At the HSE12 level, MgCdY6Si4 in P4/mmm (on the lattice of MgCdY6Al4) shows a calculated energy gap of 0.00 eV.